{"compound": "gaseous CF2CFCF2⁺", "system": "singlet, cation of: pentafluoroallyl radical", "method": "ωB97X-D3(BJ)", "shortest C–F bond length [Å]": 1.262, "max. C-F bond distance [Å]": 1.318, "C–C bond distance [Å]": 1.388}
{"compound": "gaseous CF3CH=CHF", "system": "name: (E)-1,3,3,3-tetrafluoropropene", "method": "ωB97X-D3(BJ)", "shortest C–F bond length [Å]": 1.335, "max. C-F bond distance [Å]": 1.347, "carbon–hydrogen bond length [Å]": 1.084, "shortest C–C bond length [Å]": 1.319, "d_max(C–C bond) [Å]": 1.493}